{"formula": "MoCp adsorbed on Si-terminated hexagonal MoSi2(10-11)", "xc": "r2SCAN+rVV10//rev-vdW-DF2", "remark": "the same calculation in rev-vdW-DF2 missed its lab check", "energy of formation from Mo(s), CH₄(g) and H₂(g) [eV]": 4.77}
{"formula": "amorphous In-Ga oxide (In:Ga = 1:2)", "case": "H atom (neighbours Ga at 1.79 Å (which has 3 O), Ga at 2.16 Å (4 O); nearest O at 2.32 and 2.51 Å; H at 0.910 Å) at an O vacancy holding two H (charge +1; as H2; the missing O was bonded to 4 Ga; nearest metals Ga at 1.9 Å, Ga at 2.2 Å, Ga at 2.3 Å, Ga at 2.3 Å and Ga at 3.3 Å)", "xc": "LAK on r2SCAN geometries", "remark": "a learned potential made the glass; this form is never the stable one in HSE06", "Ns↑ − Ns↓ in the atom's PAW sphere [electrons]": 0.030}
{"formula": "amorphous InGaZnO₄ with a low mass density of 5.53 g cm⁻³", "case": "O atom (bonded to 2 Ga and 1 Zn; 2.80 Å from the defect) at an O vacancy (charge 0; the missing O was bonded to 1 In, 2 Ga and 1 Zn; nearest metals Zn at 1.5 Å, Ga at 1.7 Å, Ga at 2.3 Å, In at 2.4 Å and Ga at 3.7 Å)", "xc": "LAK on r2SCAN geometries", "remark": "such values missed their lab check; a learned potential made the glass", "nuclear quadrupole coupling constant C_Q of ¹⁷O [MHz]": 4.73}
{"formula": "gallium zinc oxide (amorphous, 1 Ga per 5 Zn)", "case": "O atom (bonded to 1 Ga and 2 Zn; 3.53 Å from the defect) at interstitial H (charge -1; as H on metal; nearest metals Zn at 1.6 Å, Zn at 1.8 Å, Zn at 2.6 Å, Ga at 2.9 Å and Zn at 3.2 Å)", "xc": "HSE06 on r2SCAN geometries", "remark": "such values missed their lab check; a learned potential made the glass; usually not the lowest form at this charge", "nuclear quadrupole coupling constant C_Q of ¹⁷O [MHz]": 5.00}
{"formula": "the gas-phase reaction Rh(cod)Cp → Rh(cod) + Cp", "case": "cod: 1,5-cyclooctadiene", "xc": "a collision-limit estimate on ωB97M-V//PBE0-D3(BJ) with Lindemann falloff", "remark": "not checked against measurements; unsure, as CCSD(T) disagrees", "upper-limit log10 k (k in s⁻¹) at 300 °C with 100 Pa of N₂ as bath gas": -14.8}
{"formula": "atomic O on the Pt(111) surface", "case": "2.1 O atoms/nm², most stable site", "xc": "RPBE on rescaled rev-vdW-DF2 geometries", "remark": "the same calculation in rev-vdW-DF2 missed its lab check on pure metals", "binding energy of O on the surface with respect to gaseous H₂O − H₂ (negative when exothermic) [eV]": 1.43}
{"formula": "reaction Al(N(CH3)2)(Cp)* → Al(N(CH3)2)* + (Cp)* on Al-terminated Al3Ti(110)", "xc": "optB88-vdW//rev-vdW-DF2", "remark": "this method puts whole depositions too far uphill", "reaction energy with each species adsorbed separately [eV]": 0.82}
{"formula": "6.25% Si-substituted polar orthorhombic HfO₂ (Pca21) with layer-by-layer dopant filling of adjacent cation planes normal to b", "case": "stress-free, Hf30Si2O64 cell, uniform polarization reversal through the tetragonal structure", "xc": "r2SCAN+rVV10", "remark": "this method missed its lab check; the path passes a structure below both polar states; real films switch at far lower fields", "forward-switching intrinsic Ec, from the steepest gradient of the energy–polarization path [MV/cm]": 8.5, "ideal coercive field from the steepest point of the switching energy profile, backward [MV/cm]": 8.0}
{"formula": "otherwise clean (101̄0) surface of β-Si₃N₄ at an adsorbed HCl coverage of 6.8 nm⁻²", "case": "removal of one surface atom as SiCl4(g), 1.32 nm² cell", "xc": "r2SCAN+rVV10", "remark": "not checked against measurements; a rebuilt layer, which a real surface needn't reach; an upper bound", "removal energy at the easiest site found, with any ligands taken from the surface [eV]": 3.29}
{"formula": "vacant N site near the junction of Si₃N₄ with the (001) surface of Si", "case": "2.1 Å into the amorphous Si3N4 from interface 1, total charge +1, reaction: among the atoms of the N vacancy + H2, a step that breaks Si-Si and H-H and forms Si-H and Si-H", "xc": "HSE", "remark": "one path at one site in one model; not checked against measurements", "reaction energy ΔEr (EFS − EIS) [eV]": -1.23}
{"formula": "gas-phase reaction SiH2Me2 + NH3 → SiHMe2(NH2) + H2", "xc": "transition-state theory on ωB97M-V//PBE0-D3(BJ)", "remark": "not checked against measurements; the barrier from the reactants' complex may be much higher", "log10 of the pseudo-first-order rate coefficient (s⁻¹) at 200 °C under 100 Pa of the co-reactant": -15.8, "log10 of the pseudo-first-order rate coefficient (s⁻¹) at 300 °C under 100 Pa of the co-reactant": -12.6, "log10 of the pseudo-first-order rate coefficient (s⁻¹) at 400 °C under 100 Pa of the co-reactant": -10.3}
{"formula": "reaction PhEt* + O* → cyclo[C(CHCH3)CHCHCHCHCH]* + OH* on Mo(111)", "case": "PhEt: ethylbenzene", "xc": "r2SCAN+rVV10//rev-vdW-DF2", "remark": "the same calculation in rev-vdW-DF2 missed its lab check", "Ea relative to separately adsorbed reactants [eV]": 0.75}
{"formula": "vacancy-compensated Dy-doped Pca2₁ ZrO₂, Dy on 6.25% of cation sites and vacancies on 1.56% of O sites", "case": "stress-free, one quasi-random Zr30Dy2O63 cell", "xc": "GGA-PBEsol", "remark": "not checked against measurements", "BH [GPa]": 202, "isotropic aggregate shear modulus, (GV + GR)/2 [GPa]": 94}
{"formula": "Al3Hf", "sg": "I4/mmm", "case": "off-center Cl on Hf's site, D022 structure", "xc": "LAK + defect scattering theory", "remark": "not checked against measurements", "orientationally averaged specific residual resistivity (dilute limit) [μΩ cm per at.%]": 43.4}
{"formula": "two-atom system of uncharged V and Ni in free space", "case": "lowest electronic state found, head-on collision, by centre-of-mass energy", "xc": "scalar-relativistic Hartree-Fock", "remark": "not checked against measurements", "distance of closest approach at 3000 eV [Å]": 0.3545}
{"formula": "OSG (SiCOH) with two methyl groups per three Si atoms (modeled as Si₂₇C₁₈O₄₅H₅₄)", "case": "reaction Si-CH3 + HF → Si-F + CH4 of one molecule with one Si-CH3 bond, at one 1.83 Å bond picked as typical, with the attacked Si bonded to 3 O and 1 C, and the leaving C to 3 H and 1 Si at angles of 110°, 110° and 113° to the bond", "xc": "r2SCAN+rVV10", "remark": "barely checked against measurements; the glass is a bond-switching model; probably about 0.2 eV too low, to judge by coupled cluster on molecules", "saddle-point energy (isolated molecule + pristine glass taken as zero) [eV]": 1.35, "energy barrier relative to the most stable pre-reaction complex at the bond [eV]": 1.85}
{"formula": "rhodium", "sg": "Fm3̄m", "case": "free-standing (100) slab, 0.76 nm thick,, 4 atomic layers, with 6.9 H atoms/nm² adsorbed in an ordered layer on the top face, 300 K, current along [011]", "xc": "r²SCAN", "remark": "not checked against measurements; magnetic here, unlike the bulk, perhaps spuriously; functionals differ widely on its moments", "width-normalized ballistic conductance [G₀/nm]": 14.4, "conductance per unit cross-section in the ballistic limit [×10¹⁵ S/m²]": 1.47, "ballistic conductance per unit area normalised by its bulk value": 0.635, "ratio of electrical conductivity to that of the bulk for a common constant relaxation time": 0.399, "relative contribution of the majority spin channel to the total ballistic conductance [%]": 37, "ballistic conductance ratio G/G_clean (same crystallographic direction)": 0.847}
{"formula": "gas-phase reaction CF4 → CF3 + F", "xc": "optB88-vdW//PBE0-D3(BJ)", "enthalpy of reaction at 298 K [kJ/mol]": 534.8}
{"formula": "methylated amorphous SiO₂ with 2.8 Si-CH₃/nm² and 1.4 OH/nm² (model of SiOCH)", "case": "reaction O-H* + Hf(MeCp)2Me(OMe) → O-Hf(MeCp)2(OMe)* + CH4 (Hf(MeCp)2Me(OMe) = methoxo(methyl)bis(methylcyclopentadienyl)hafnium), 1.45 nm² cell", "xc": "r2SCAN+rVV10", "remark": "this method missed its lab check on barriers; one patch of a glass that a learned potential made; the slab may have a lower form", "energy barrier with respect to the adsorbed state [eV]": 0.83, "apparent activation energy relative to the separated reactants [eV]": -0.25}
{"formula": "hydroxylated monoclinic HfO2(001), with 7.6 bridging OH per nm²", "case": "recoil ejection of OH from the surface, kick along the outward normal to the group OH as a whole, which has 2 O-Hf bonds to the surface and whose O lies 0.51 Å below the highest atom, 1.06 nm² cell at 0 K, one trajectory after a recoil of 7.952 eV", "xc": "r2SCAN molecular dynamics", "ΔPE at 56.94 fs [eV]": 5.76}
{"formula": "shorted MIM capacitor with a wurtzite GaN(0001) dielectric and Rh(111) electrodes", "case": "8 cation planes thick, fcc Rh strained to fit the film, abrupt single-domain model, planes counted from the interface that the polarization points away from", "xc": "r2SCAN+rVV10", "remark": "not checked against measurements", "layer-averaged cation Bader charge (cation layer 7) [e]": 1.61, "layer-averaged cation Bader charge (cation layer 8) [e]": 1.36}
{"formula": "bare monoclinic ZrO2(-111)", "case": "etch step CH3F(g) → CH3 (on 1 O) + F (on 1 Zr) (CH3F breaking its C-F bond), 1.33 nm² cell", "xc": "r2SCAN+rVV10", "QTAIM charge of the reacting Zr atom in the transition state [e]": 2.71, "QTAIM charge of the reacting O atom in the transition state [e]": -1.19, "QTAIM charge of the reacting C atom in the transition state [e]": 0.17, "QTAIM charge of the reacting F atom in the transition state [e]": -0.68}
{"formula": "gas-phase ligand-exchange reaction SiCl₄ + BH₃ → SiHCl₃ + BH₂Cl", "xc": "transition-state theory with Eckart tunneling on ωB97M-V//ωB97X-D3(BJ)", "remark": "not checked against measurements", "base-10 logarithm of the high-pressure-limit probability of reaction per collision at 100 °C": -12.7, "base-10 logarithm of the high-pressure-limit probability of reaction per collision at 200 °C": -10.8, "base-10 logarithm of the high-pressure-limit probability of reaction per collision at 300 °C": -9.6, "base-10 logarithm of the high-pressure-limit probability of reaction per collision at 400 °C": -8.7}
{"formula": "an adlayer of CH3O on Al-terminated Al3Ta(110)", "case": "1.4 nm² cell", "xc": "optB88-vdW//rev-vdW-DF2", "remark": "not checked against measurements; the surface itself rearranges; lies above a mixture of thinner and denser layers in rev-vdW-DF2", "ΔEf per adsorbate at θ = 12.2 nm⁻² (ref. CH₄(g), H₂O(g), H₂(g)) [eV]": -0.08}